Relaxed structures from a DFT study of SiH3SiH2 adsorbed on Ru/Si-terminated CsCl-type RuSi(110) precovered with 14.4 Si per nm²

They can include metastable forms and reference structures, such as a clean host or a free molecule. Learned potentials proposed many of the starting structures, and made any amorphous part.

A slab (H5Ru32Si48), relaxed in rev-vdW-DF2 with the first 32 atoms held:
85
Lattice="10.1525 0 0 -3.3842 9.5719 0 0 0 27.5" pbc="T T F"
Ru 0.846 1.196 6
Si 3.384 1.196 6
Ru 5.922 1.196 6
Si 8.46 1.196 6
Si 0 3.59 6
Ru 2.538 3.59 6
Si 5.076 3.59 6
Ru 7.614 3.59 6
Ru -0.846 5.982 6
Si 1.692 5.982 6
Ru 4.23 5.982 6
Si 6.768 5.982 6
Si -1.692 8.375 6
Ru 0.846 8.375 6
Si 3.384 8.375 6
Ru 5.922 8.375 6
Si 0 0 8.072
Ru 2.538 0 8.072
Si 5.076 0 8.072
Ru 7.614 0 8.072
Ru -0.846 2.393 8.072
Si 1.692 2.393 8.072
Ru 4.23 2.393 8.072
Si 6.768 2.393 8.072
Si -1.692 4.786 8.072
Ru 0.846 4.786 8.072
Si 3.384 4.786 8.072
Ru 5.922 4.786 8.072
Ru -2.538 7.179 8.072
Si 0 7.179 8.072
Ru 2.538 7.179 8.072
Si 5.076 7.179 8.072
Ru 0.842 1.198 10.146
Si 3.411 1.234 10.121
Ru 5.913 1.194 10.15
Ru 2.537 3.595 10.134
Si 5.093 3.617 10.133
Ru 7.614 3.584 10.13
Ru 4.242 5.977 10.146
Si 6.805 6.021 10.143
Si -1.689 8.392 10.15
Ru 0.833 8.376 10.117
Ru 5.935 8.372 10.148
Si 8.439 1.145 10.183
Si -0.027 3.541 10.169
Si 1.665 5.931 10.155
Ru -0.856 5.977 10.156
Si 3.358 8.326 10.16
Si 6.725 2.429 12.134
Si -0.042 7.225 12.131
Ru 2.619 0.149 12.191
Ru 9.141 2.244 12.234
Si 1.702 2.378 12.171
Ru 4.291 2.539 12.225
Ru 0.748 4.605 12.222
Si -1.674 4.742 12.191
Si 3.41 4.813 12.225
Ru 6.017 4.919 12.209
Ru 2.37 7.032 12.179
Si 5.09 7.147 12.17
Ru 4.136 9.38 12.215
Si 1.717 9.53 12.165
Si 0.046 0.034 12.259
Ru -2.466 7.345 12.293
Si 3.945 0.924 14.248
Si 7.353 5.707 14.301
Si -0.849 8.473 14.32
Si 6.267 0.103 14.443
Si 7.672 1.99 14.399
Si 5.997 3.748 14.422
Si 3.183 6.031 14.442
Si 0.937 6.813 14.368
Si 4.515 7.998 14.428
Si -0.238 1.203 14.518
Si 1.077 3.168 14.453
Si 3.605 3.404 14.51
Si -0.465 4.928 14.454
Si 6.945 8.155 14.895
Si 7.079 7.775 17.228
H 5.124 5.242 17.307
H -1.807 7.027 17.528
H 3.967 7.326 17.744
Si 5.224 6.559 18.01
H -3.004 9.087 17.959
H 5.318 6.303 19.48

A slab (H5Ru32Si48), relaxed in rev-vdW-DF2 with the first 32 atoms held:
85
Lattice="10.1525 0 0 -3.3842 9.5719 0 0 0 27.5" pbc="T T F"
Ru 0.846 1.196 6
Si 3.384 1.196 6
Ru 5.922 1.196 6
Si 8.46 1.196 6
Si 0 3.59 6
Ru 2.538 3.59 6
Si 5.076 3.59 6
Ru 7.614 3.59 6
Ru -0.846 5.982 6
Si 1.692 5.982 6
Ru 4.23 5.982 6
Si 6.768 5.982 6
Si -1.692 8.375 6
Ru 0.846 8.375 6
Si 3.384 8.375 6
Ru 5.922 8.375 6
Si 0 0 8.072
Ru 2.538 0 8.072
Si 5.076 0 8.072
Ru 7.614 0 8.072
Ru -0.846 2.393 8.072
Si 1.692 2.393 8.072
Ru 4.23 2.393 8.072
Si 6.768 2.393 8.072
Si -1.692 4.786 8.072
Ru 0.846 4.786 8.072
Si 3.384 4.786 8.072
Ru 5.922 4.786 8.072
Ru -2.538 7.179 8.072
Si 0 7.179 8.072
Ru 2.538 7.179 8.072
Si 5.076 7.179 8.072
Si 3.417 1.237 10.133
Ru 5.912 1.186 10.148
Ru 2.541 3.588 10.122
Si 5.102 3.624 10.135
Ru 7.607 3.578 10.126
Ru 4.22 5.984 10.144
Si 3.363 8.329 10.148
Si -1.674 8.408 10.14
Ru 0.838 8.367 10.12
Ru 5.934 8.371 10.12
Si 8.429 1.15 10.176
Ru 0.839 1.199 10.155
Si -0.021 3.543 10.164
Si 1.661 5.935 10.168
Ru -0.863 5.976 10.162
Si 6.786 6.008 10.168
Si 0.021 0.048 12.223
Ru 2.646 0.138 12.195
Ru 9.139 2.267 12.23
Si 1.702 2.371 12.197
Si 6.714 2.422 12.186
Ru 4.295 2.558 12.206
Ru 0.778 4.603 12.207
Si -1.655 4.726 12.179
Si 3.405 4.818 12.207
Ru 6.03 4.933 12.199
Ru 2.39 7.046 12.212
Si -0.041 7.226 12.157
Si 5.09 7.152 12.188
Ru -2.483 7.359 12.242
Ru 4.165 9.381 12.188
Si 1.738 9.525 12.176
Si 7.515 5.829 14.206
Si 4.145 1.088 14.266
Si 6.447 0.314 14.402
Si -0.341 5.009 14.43
Si 3.253 6.154 14.439
Si 0.997 6.941 14.426
Si -0.158 1.386 14.457
Si 7.765 2.27 14.482
Si 1.291 3.309 14.498
Si 3.88 3.631 14.453
Si 4.6 8.111 14.469
Si 7.12 8.362 14.51
Si -0.628 8.754 14.49
Si 6.228 4.056 15.113
Si 6.339 4.497 17.427
H -1.122 6.221 17.44
H 5.441 5.666 17.716
H -0.717 3.854 17.78
Si -1.626 4.989 18.124
H 5.814 3.322 18.203
H -1.568 5.215 19.601

A slab (H5Ru32Si48), relaxed in rev-vdW-DF2 with the first 32 atoms held:
85
Lattice="10.1525 0 0 -3.3842 9.5719 0 0 0 27.5" pbc="T T F"
Ru 0.846 1.196 6
Si 3.384 1.196 6
Ru 5.922 1.196 6
Si 8.46 1.196 6
Si 0 3.59 6
Ru 2.538 3.59 6
Si 5.076 3.59 6
Ru 7.614 3.59 6
Ru -0.846 5.982 6
Si 1.692 5.982 6
Ru 4.23 5.982 6
Si 6.768 5.982 6
Si -1.692 8.375 6
Ru 0.846 8.375 6
Si 3.384 8.375 6
Ru 5.922 8.375 6
Si 0 0 8.072
Ru 2.538 0 8.072
Si 5.076 0 8.072
Ru 7.614 0 8.072
Ru -0.846 2.393 8.072
Si 1.692 2.393 8.072
Ru 4.23 2.393 8.072
Si 6.768 2.393 8.072
Si -1.692 4.786 8.072
Ru 0.846 4.786 8.072
Si 3.384 4.786 8.072
Ru 5.922 4.786 8.072
Ru -2.538 7.179 8.072
Si 0 7.179 8.072
Ru 2.538 7.179 8.072
Si 5.076 7.179 8.072
Ru 0.858 1.191 10.147
Si 3.421 1.234 10.145
Ru 2.551 3.585 10.147
Si 5.081 3.606 10.149
Ru 7.603 3.589 10.117
Ru -0.855 5.98 10.149
Ru 4.226 5.985 10.144
Si 6.796 6.021 10.121
Si -1.676 8.403 10.133
Ru 0.844 8.371 10.131
Ru 5.92 8.382 10.135
Si 8.434 1.145 10.157
Ru 5.913 1.191 10.158
Si -0.026 3.539 10.16
Si 1.67 5.93 10.18
Si 3.358 8.327 10.17
Si 6.726 2.441 12.132
Si -0.044 7.215 12.136
Si 0.026 0.028 12.229
Ru 2.632 0.132 12.212
Ru 9.139 2.246 12.182
Si 1.705 2.362 12.174
Ru 0.751 4.594 12.213
Si -1.667 4.745 12.163
Ru 6.003 4.934 12.188
Ru 2.373 7.027 12.23
Si 5.086 7.163 12.171
Ru -2.478 7.324 12.222
Ru 4.132 9.39 12.226
Si 1.71 9.527 12.193
Ru 4.301 2.557 12.293
Si 3.431 4.818 12.251
Si 7.334 5.709 14.246
Si 3.969 0.93 14.307
Si 5.928 3.695 14.324
Si -0.2 1.247 14.447
Si 7.705 2.025 14.367
Si 1.13 3.215 14.434
Si -0.497 4.897 14.44
Si 0.906 6.785 14.401
Si -0.768 8.543 14.429
Si 6.303 0.141 14.458
Si 3.147 5.994 14.504
Si 4.467 7.957 14.458
Si 6.993 8.186 14.51
Si 3.56 3.384 14.884
Si 3.784 3.189 17.229
H 5.328 5.965 17.354
H 4.959 2.304 17.531
H 2.564 2.585 17.863
H 2.982 6.198 17.919
Si 4.191 5.335 18.098
H 4.539 5.303 19.552

A slab (H5Ru32Si48), relaxed in rev-vdW-DF2 with the first 32 atoms held:
85
Lattice="10.1525 0 0 -3.3842 9.5719 0 0 0 27.5" pbc="T T F"
Ru 0.846 1.196 6
Si 3.384 1.196 6
Ru 5.922 1.196 6
Si 8.46 1.196 6
Si 0 3.59 6
Ru 2.538 3.59 6
Si 5.076 3.59 6
Ru 7.614 3.59 6
Ru -0.846 5.982 6
Si 1.692 5.982 6
Ru 4.23 5.982 6
Si 6.768 5.982 6
Si -1.692 8.375 6
Ru 0.846 8.375 6
Si 3.384 8.375 6
Ru 5.922 8.375 6
Si 0 0 8.072
Ru 2.538 0 8.072
Si 5.076 0 8.072
Ru 7.614 0 8.072
Ru -0.846 2.393 8.072
Si 1.692 2.393 8.072
Ru 4.23 2.393 8.072
Si 6.768 2.393 8.072
Si -1.692 4.786 8.072
Ru 0.846 4.786 8.072
Si 3.384 4.786 8.072
Ru 5.922 4.786 8.072
Ru -2.538 7.179 8.072
Si 0 7.179 8.072
Ru 2.538 7.179 8.072
Si 5.076 7.179 8.072
Si 3.417 1.237 10.133
Ru 5.912 1.186 10.148
Ru 2.538 3.588 10.123
Si 5.102 3.623 10.135
Ru 7.608 3.577 10.126
Ru 4.22 5.984 10.142
Si 3.363 8.329 10.147
Si -1.674 8.407 10.141
Ru 0.837 8.368 10.12
Ru 5.935 8.37 10.12
Ru 0.839 1.199 10.155
Si 8.43 1.15 10.175
Si -0.021 3.543 10.167
Si 1.66 5.935 10.167
Ru -0.862 5.975 10.164
Si 6.786 6.008 10.167
Si 0.021 0.046 12.222
Ru 2.645 0.139 12.195
Ru 9.141 2.266 12.229
Si 1.7 2.372 12.197
Si 6.714 2.425 12.184
Ru 4.295 2.557 12.206
Ru 0.777 4.603 12.216
Si -1.656 4.726 12.184
Si 3.408 4.817 12.205
Ru 6.03 4.932 12.195
Ru 2.391 7.046 12.207
Si -0.041 7.227 12.157
Si 5.09 7.152 12.184
Ru -2.482 7.356 12.245
Ru 4.165 9.381 12.186
Si 1.739 9.525 12.175
Si 7.51 5.822 14.214
Si 4.143 1.085 14.264
Si 6.445 0.305 14.403
Si -0.345 5.005 14.446
Si 3.256 6.15 14.43
Si 0.999 6.933 14.423
Si -0.154 1.382 14.454
Si 7.766 2.258 14.476
Si 1.292 3.309 14.503
Si 3.885 3.631 14.453
Si 4.602 8.108 14.466
Si 7.117 8.358 14.51
Si -0.629 8.746 14.483
Si 6.233 4.042 15.117
Si 6.34 4.394 17.446
H 5.206 7.374 17.436
H 3.449 5.715 17.641
H 7.732 4.783 17.844
Si 4.832 6.078 18.084
H 5.982 3.124 18.163
H 4.82 6.275 19.566

A slab (H5Ru32Si48), relaxed in rev-vdW-DF2 with the first 32 atoms held:
85
Lattice="10.1525 0 0 -3.3842 9.5719 0 0 0 27.5" pbc="T T F"
Ru 0.846 1.196 6
Si 3.384 1.196 6
Ru 5.922 1.196 6
Si 8.46 1.196 6
Si 0 3.59 6
Ru 2.538 3.59 6
Si 5.076 3.59 6
Ru 7.614 3.59 6
Ru -0.846 5.982 6
Si 1.692 5.982 6
Ru 4.23 5.982 6
Si 6.768 5.982 6
Si -1.692 8.375 6
Ru 0.846 8.375 6
Si 3.384 8.375 6
Ru 5.922 8.375 6
Si 0 0 8.072
Ru 2.538 0 8.072
Si 5.076 0 8.072
Ru 7.614 0 8.072
Ru -0.846 2.393 8.072
Si 1.692 2.393 8.072
Ru 4.23 2.393 8.072
Si 6.768 2.393 8.072
Si -1.692 4.786 8.072
Ru 0.846 4.786 8.072
Si 3.384 4.786 8.072
Ru 5.922 4.786 8.072
Ru -2.538 7.179 8.072
Si 0 7.179 8.072
Ru 2.538 7.179 8.072
Si 5.076 7.179 8.072
Ru 0.842 1.198 10.146
Si 3.411 1.234 10.121
Ru 5.913 1.194 10.15
Ru 2.537 3.595 10.135
Si 5.092 3.617 10.133
Ru 7.613 3.584 10.13
Ru 4.242 5.976 10.146
Si 6.805 6.021 10.143
Si -1.689 8.392 10.149
Ru 0.833 8.376 10.117
Ru 5.935 8.373 10.148
Si 8.439 1.145 10.183
Si -0.027 3.541 10.169
Si 1.665 5.931 10.155
Ru -0.855 5.977 10.155
Si 3.358 8.326 10.161
Si 6.725 2.429 12.134
Si -0.042 7.224 12.131
Ru 2.618 0.149 12.191
Ru 9.141 2.244 12.235
Si 1.702 2.378 12.171
Ru 4.291 2.539 12.226
Ru 0.748 4.606 12.222
Si -1.674 4.743 12.191
Si 3.409 4.814 12.226
Ru 6.017 4.919 12.21
Ru 2.37 7.032 12.18
Si 5.091 7.148 12.17
Ru 4.136 9.38 12.215
Si 1.716 9.531 12.165
Si 0.046 0.034 12.259
Ru -2.466 7.344 12.291
Si 3.944 0.923 14.248
Si 7.351 5.707 14.302
Si -0.85 8.472 14.319
Si 6.266 0.102 14.443
Si 7.672 1.989 14.399
Si 5.995 3.746 14.422
Si 3.183 6.031 14.442
Si 0.936 6.812 14.369
Si 4.515 7.997 14.427
Si -0.238 1.201 14.518
Si 1.076 3.167 14.453
Si 3.603 3.403 14.511
Si -0.466 4.928 14.454
Si 6.945 8.152 14.898
Si 7.073 7.778 17.233
H 5.09 5.268 17.32
H -1.824 7.013 17.536
H 3.954 7.369 17.733
Si 5.201 6.59 18.014
H -2.992 9.091 17.959
H 5.282 6.343 19.486
